First-principles data

formula; space group; system; method; remark; result; lab value
CoFe; Pm-3m, #221; uniaxially strained by -2% along [111]; rSCAN; -; "density of states within about 0.2 eV of the Fermi level 0.388 states/eV per atom; mean Fermi velocity 5.488 10⁵ m/s; spin polarisation near the Fermi level -29.49 %; largest spin moment on one atom 3.025 μB; energy relative to the unstrained cell 4.891 meV/atom; uniaxial stress, positive in tension -7.326 GPa"; unstrained CoFe (Pm-3m): ordered moment 2.9 μB (for Fe)
fcc YH3; -; +2.4% (001) biaxial strain, out-of-plane dimension fixed; DFT-r2SCAN; doubtful; density of states within about 0.2 eV of the Fermi level 0.053 states/eV per atom; -
Hf3Ge2; P4/mbm, #127; -; DFT-PBE; -; density of states within about 0.2 eV of the Fermi level 0.696 states/eV per atom; -
CoZrH3; Cmcm, #63; magnetic moments reversed on every other (001) plane; LDA (VWN); -; "density of states within about 0.2 eV of the Fermi level 0.505 states/eV per atom; largest spin moment on one atom 0.000 μB"; -
LiAg3Pd2H4; Amm2; +1% uniaxial strain along [100]; rev-vdW-DF2; -; density of states within about 0.2 eV of the Fermi level 0.128 states/eV per atom; -
AgCuPdAl; F-43m, #216; -; WC; -; "density of states within about 0.2 eV of the Fermi level 0.324 states/eV per atom; mean Fermi velocity 10.80 10⁵ m/s"; -
LaIrSi3; I4mm, #107; -; optB88-vdW; -; density of states within about 0.2 eV of the Fermi level 0.314 states/eV per atom; -
Hf2CP; R-3m, #166; -; DFT-r2SCAN; -; "density of states within about 0.2 eV of the Fermi level 0.270 states/eV per atom; mean Fermi velocity 7.531 10⁵ m/s"; -
WMoCo3Ru3; P-6m2, #187; under 20 GPa; DFT (LDA); -; density of states within about 0.2 eV of the Fermi level 0.754 states/eV per atom; -
SiSeCl2; C2/m, #12; -; rev-vdW-DF2; doubtful; density of states within about 0.2 eV of the Fermi level 0.138 states/eV per atom; -
CuGaO2; R3m, #160; -; PBEsol+D3; -; density of states within about 0.2 eV of the Fermi level 0.354 states/eV per atom; -
NbSTe; P-3m1, #164; -; rev-vdW-DF2; -; density of states within about 0.2 eV of the Fermi level 0.750 states/eV per atom; -
GeSi3C3Sn; Pm, #6; under 10 GPa; DFT (LDA); -; density of states within about 0.2 eV of the Fermi level 0.111 states/eV per atom; -
PbSi4C3Ge2; P3m1, #156; -; DFT (LDA); -; density of states within about 0.2 eV of the Fermi level 0.155 states/eV per atom; -
Zr2Ti3N5; R-3m, #166; under 6 GPa; BLYP; -; density of states within about 0.2 eV of the Fermi level 0.390 states/eV per atom; -
MgGePAs; R3m, #160; -; DFT-PBEsol; -; "density of states within about 0.2 eV of the Fermi level 0.355 states/eV per atom; mean Fermi velocity 3.327 10⁵ m/s"; -
NbTaSi2; Cmmm; -; DFT (LDA); doubtful; density of states within about 0.2 eV of the Fermi level 0.461 states/eV per atom; -
AgC6; P6/mmm, #191; -; DFT-PBEsol; -; density of states within about 0.2 eV of the Fermi level 0.131 states/eV per atom; -
Co3PdTe4; P2/m; -; DFT (LDA); doubtful; density of states within about 0.2 eV of the Fermi level 0.931 states/eV per atom; -
rock-salt SnAs; -; -; DFT-r2SCAN; -; "density of states within about 0.2 eV of the Fermi level 0.303 states/eV per atom; mean Fermi velocity 15.30 10⁵ m/s"; -
PtSSe; C2/m, #12; under biaxial strain of +3% in the (010) plane; DFT (LDA); doubtful: the result may owe much to the strain of another method's geometry; density of states within about 0.2 eV of the Fermi level 0.159 states/eV per atom; -
Ge-IV; -; -; GFN1-xTB (tight binding); -; "density of states within about 0.2 eV of the Fermi level 0.176 states/eV per atom; energy relative to the lonsdaleite structure 130.3 meV/atom"; -
CuAlSn2O6; Pmm2, #25; -; DFT (LDA); doubtful; density of states within about 0.2 eV of the Fermi level 0.148 states/eV per atom; -
NbVC2; P4/mmm; -; DFT-r2SCAN; -; "density of states within about 0.2 eV of the Fermi level 0.492 states/eV per atom; mean Fermi velocity 5.292 10⁵ m/s"; -